Simulation summary

formula	space group	case	theory	remark	paramagnetic-state thermoelectric power at 600 K from dynamical mean-field theory [μV/K]
V7Fe17Ga8	I4mm	double counting: fixed, bands: r2scan, kelvin: 600	r²SCAN+DMFT at 600 K with a fixed double counting, paramagnetic, with an assumed rate for phonons	sensitive to the assumed scattering	-21